Formula & Symmetry & Functional & Result \\
\hline
Cs2NaMnBr6 & P-3m1 & DFT-HSE06 & maximum absolute local magnetic moment on Mn (atomic-sphere integration) 4.23 μ_B \\
V4SiSe8 & F-43m & DFT-HSE06 & computed smallest direct gap 0.92 eV \\